Simulation summary

orthorhombic BNH2F2 (Cmc21) was studied in r²SCAN+rVV10, where its B 2p orbital occupancy per atom equals 1.0, its VBM-referenced center of mass of the occupied B 2p partial DOS equals -4.46 eV, its N 2p orbital occupancy per atom equals 4.2, its VBM-referenced center of mass of the occupied N 2p partial DOS equals -3.95 eV, its H 1s orbital occupancy per atom equals 0.4 and its VBM-referenced center of mass of the occupied H 1s partial DOS equals -4.80 eV. NiRhGe (Pnma) was studied in r²SCAN, where its Ge 4p orbital occupancy per atom equals 2.9 and its occupied Ge 4p band centre relative to E_F equals -4.49 eV. HfZr2Ni2Pd2As4 (Pm) was studied in r²SCAN, where its Pd 4d orbital occupancy per atom equals 9.2, its occupied Pd 4d band centre relative to E_F equals -3.71 eV, its As 4s orbital occupancy per atom equals 1.5, its occupied As 4s band centre relative to E_F equals -12.10 eV, its As 4p orbital occupancy per atom equals 3.8 and its occupied As 4p band centre relative to E_F equals -4.23 eV. Within r²SCAN, monoclinic Sr6GaRu2O12 (C2/m) is found to have a Ga 4s orbital occupancy per atom of 0.5, an occupied Ga 4s band centre relative to E_F of -7.79 eV, a Ga 4p orbital occupancy per atom of 0.7, an occupied Ga 4p band centre relative to E_F of -5.45 eV, a Ru 4d orbital occupancy per atom of 5.7 and an occupied Ru 4d band centre relative to E_F of -4.82 eV. cubic AgMn2Te4 (Fd-3m) was studied in r²SCAN+rVV10, where its Ag 4d orbital occupancy per atom equals 9.8, its occupied Ag 4d band centre relative to E_F equals -4.57 eV, its Mn 3d orbital occupancy per atom equals 5.4, its occupied Mn 3d band centre relative to E_F equals -3.55 eV, its Te 5s orbital occupancy per atom equals 1.9 and its occupied Te 5s band centre relative to E_F equals -11.41 eV. Sc2Co5GeB2 (P4/mbm) was studied in r²SCAN, where its Sc 3d orbital occupancy per atom equals 2.0, its occupied Sc 3d band centre relative to E_F equals -2.66 eV, its Co 3d orbital occupancy per atom equals 7.9, its occupied Co 3d band centre relative to E_F equals -2.12 eV, its Ge 4s orbital occupancy per atom equals 1.4 and its occupied Ge 4s band centre relative to E_F equals -9.75 eV. Within r²SCAN+rVV10, monoclinic K2NbBr2Cl4 (C2/m) is found to have a K 3p orbital occupancy per atom of 6.0, a VBM-referenced center of mass of the occupied K 3p partial DOS of -14.03 eV, a Nb 4d orbital occupancy per atom of 3.6, a Br 4p orbital occupancy per atom of 5.5, a VBM-referenced center of mass of the occupied Br 4p partial DOS of -3.29 eV and a Cl 3p orbital occupancy per atom of 5.5. monoclinic Cr2P2O7 (C2/m) was studied in r²SCAN+U, where its Cr 3d orbital occupancy per atom equals 4.4, its VBM-referenced center of mass of the occupied Cr 3d partial DOS equals -1.50 eV, its P 3p orbital occupancy per atom equals 0.9, its VBM-referenced center of mass of the occupied P 3p partial DOS equals -7.62 eV, its O 2p orbital occupancy per atom equals 4.9 and its VBM-referenced center of mass of the occupied O 2p partial DOS equals -5.52 eV.